First-principles data

With LAK on r²SCAN geometries, we obtain for an O atom (bonded to 1 In, 1 Ga and 1 Zn; 2.20 Å from the defect) at interstitial H (charge -1; as H on metal; nearest metals Zn at 1.6 Å, Zn at 1.7 Å, Ga at 2.5 Å, Zn at 2.5 Å and Ga at 3.0 Å) in amorphous In-Ga-Zn-O (In:Ga:Zn = 2:1:3) (remark: such values missed their lab check; a learned potential made the glass; usually not the lowest form at this charge) a nuclear quadrupole coupling constant C_Q of ¹⁷O of 5.72 MHz.
With HSE06 hybrid DFT, we obtain for interstitial O near SiO2 on the (0001) and (000-1) faces of 4H-SiC (interface 1 of SiO2 on Si-face 4H-SiC (0001), 7.2 Å into the 4H-SiC, coordinated by 1 C and 2 Si in charge state +2 and by 4 Si in charge state -2) (remark: one site in one model; its depth differs with its charge; this method missed its lab check) a U_eff (q = +1) of 0.44 eV and a U_eff (q = 0) of 3.88 eV.